Computed values

## InGaZnO4 (amorphous), Ga atom (bonded to 5 O; 3.29 Å from the defect) at an O vacancy (charge +2; the missing O was bonded to 2 In and 2 Ga; nearest metals In at 2.2 Å, Ga at 2.3 Å, Ga at 2.4 Å, In at 2.7 Å and Ga at 3.3 Å)
DFT-r2SCAN results
remark: such values missed their lab check; a learned potential made the glass
⁷¹Ga quadrupolar coupling constant C_Q: 15.1 MHz
quadrupolar asymmetry parameter η_Q: 0.33

## In-Ga-Zn oxide (amorphous, 1:2:1 metal atomic ratio), Ga atom (neighbours O at 1.85, 1.96, 1.97 and 2.19 Å; H at 1.60 Å; nearest metal Ga at 3.04 Å; 1.6 Å from the defect) at interstitial H (charge -1; as H on metal; nearest metals Ga at 1.6 Å, Zn at 2.1 Å, In at 2.8 Å, Zn at 3.0 Å and Zn at 3.2 Å)
HSE06 on r2SCAN geometries results
remark: such values missed their lab check; a learned potential made the glass; usually not the lowest form at this charge
⁷¹Ga quadrupolar coupling constant C_Q: -32.5 MHz
quadrupolar asymmetry parameter η_Q: 0.25